Task: estimate the DFT-PBEsol result for a neutral H interstitial in orthorhombic calcium aluminum silicide Ca4Al3Si (space group Pmm2, No. 25) (vs. pure elements, 32 atoms/cell).
Answer: formation energy -0.5 eV

Q: What does MS-B86bl give for a neutral La self-interstitial in hexagonal LaPd3In2 intermetallic (space group P63/mmc, No. 194) (vs. pure elements, 36 atoms/cell) (remark: doubtful: it includes the strain energy of another functional's geometry)?
A: The formation energy is 1.9 eV.

Task: estimate the r2SCAN+SOC result for the neutral Al vacancy (site 1 of 2) in orthorhombic V12Al3Sn intermetallic (space group Pmmm, No. 47) (vs. pure elements, 32 atoms/cell) (remark: doubtful: it includes the strain energy of another functional's geometry).
Answer: formation energy 3.7 eV

Q: What does DFT-PBEsol give for neutral antisite Cu on the S sublattice (4-fold site) in rhombohedral manganese copper tin sulfide Mn3CuSn2S8 (space group R3m, No. 160) (vs. pure elements, 28 atoms/cell)?
A: The formation energy is 3.2 eV.

Q: What does DFT-r2SCAN give for the neutral Sc vacancy (13-fold site) in tetragonal Mg3Sc4Rh intermetallic (space group P4/mmm, No. 123) (vs. pure elements, 32 atoms/cell)?
A: The formation energy is 2.0 eV.

Q: What does DFT-HSE06 give for the neutral Sc vacancy in tetragonal scandium ruthenium phosphide ScRu2P2 (space group I4/mmm, No. 139) (vs. pure elements, 25 atoms/cell) (remark: doubtful: it includes the strain energy of another functional's geometry)?
A: The formation energy is 3.5 eV.

Task: estimate the DFT-r2SCAN result for the neutral In vacancy in orthorhombic InAsO4 (space group Cmcm, No. 63) (vs. pure elements, 36 atoms/cell).
Answer: formation energy 9.9 eV

Q: What does DFT-HSE06 give for a neutral W vacancy in WRu3Ge4 (space group R3) (32-atom cell, from the pure elements) (remark: doubtful: it includes the strain energy of another functional's geometry)?
A: The formation energy is -0.3 eV.

Q: What does DFT-r2SCAN give for a neutral He interstitial in orthorhombic tin gallium oxide SnGa2O4 (space group Ama2, No. 40) (vs. pure elements, 42 atoms/cell)?
A: The formation energy is 0.3 eV.

Task: estimate the DFT-r2SCAN result for a neutral Ge-on-Au antisite in CaAuAl4Ge2 (space group R-3m) (32-atom cell, from the pure elements).
Answer: formation energy 1.9 eV

Q: What does DFT-r2SCAN give for the neutral S vacancy (next to 1 Ti and 2 Zr) in a sheet of ordered Zr0.75Ti0.25S2 (vs. pure elements, 36 atoms/cell)?
A: The formation energy is 2.4 eV.

Task: estimate the SG4 result for neutral antisite Cd on the Zn sublattice (site 4 of 4) in trigonal magnesium cadmium zinc sulfide Mg3CdZn4S8 (space group P3m1, No. 156) (vs. pure elements, 64 atoms/cell) (remark: doubtful: it includes the strain energy of another functional's geometry).
Answer: formation energy 0.3 eV

Task: estimate the PET-OMat-S (machine-learned potential) result for neutral antisite Li on the Ca sublattice in tetragonal lithium calcium arsenide LiCaAs (space group P4/nmm, No. 129) (vs. pure elements, 24 atoms/cell).
Answer: formation energy 1.5 eV

Q: What does r2SCAN+rVV10 give for the neutral Co vacancy in tetragonal CsCoC4O4 (space group I-4, No. 82) (vs. pure elements, 40 atoms/cell) (remark: doubtful: the cell isn't fully relaxed)?
A: The formation energy is 5.2 eV.

Task: estimate the DFT-HSE06 result for a neutral Sc self-interstitial in orthorhombic scandium palladium arsenide Sc5Pd2As (space group Fmmm, No. 69) (vs. pure elements, 32 atoms/cell) (remark: doubtful: it includes the strain energy of another functional's geometry).
Answer: formation energy 3.3 eV

Q: What does DFT-r2SCAN give for a neutral Sr vacancy in SrRh2Sn2 (space group P4/nmm) (30-atom cell, from the pure elements)?
A: The formation energy is 3.5 eV.

Task: estimate the DFT-r2SCAN result for the neutral La vacancy in tetragonal lanthanum iridium rhodium germanide La2Ir3RhGe4 (space group P-4m2, No. 115) (vs. pure elements, 30 atoms/cell).
Answer: formation energy 4.8 eV

Task: estimate the optB88-vdW result for a neutral Ti vacancy in NaAu3TiTe4 (space group P-43m) (36-atom cell, from the pure elements) (remark: doubtful: it includes the strain energy of another functional's geometry).
Answer: formation energy 3.6 eV

Task: estimate the SOGGA11 result for neutral antisite Ag on the Mg sublattice in monoclinic MgAu5Ag2 intermetallic (space group C2/m, No. 12) (vs. pure elements, 32 atoms/cell) (remark: doubtful: it includes the strain energy of another functional's geometry).
Answer: formation energy 1.6 eV

Task: estimate the AM05 result for a neutral Au-on-Sb antisite in BaAuSb (space group P63/mmc) (24-atom cell, from the pure elements) (remark: doubtful: it includes the strain energy of another functional's geometry).
Answer: formation energy 1.1 eV

Q: What does PET-OMAD-S (machine-learned potential) give for the neutral Pt vacancy in tetragonal Ru2PtGa3 intermetallic (space group P4/mmm, No. 123) (vs. pure elements, 24 atoms/cell)?
A: The formation energy is 1.2 eV.

Q: What does DFT-r2SCAN give for a neutral Ga self-interstitial in tetragonal barium silver gallium germanide Ba2AgGa4Ge3 (space group P-4m2, No. 115) (vs. pure elements, 30 atoms/cell)?
A: The formation energy is 1.4 eV.

Q: What does DFT-PBEsol give for a neutral Hg self-interstitial in monoclinic magnesium cadmium mercury sulfide MgCd2HgS4 (space group Pm, No. 6) (vs. pure elements, 32 atoms/cell)?
A: The formation energy is 1.9 eV.

Q: What does DFT-PBEsol give for neutral antisite Bi on the La sublattice in tetragonal La2BiSbTe2 (space group P-4m2, No. 115) (vs. pure elements, 24 atoms/cell)?
A: The formation energy is 4.1 eV.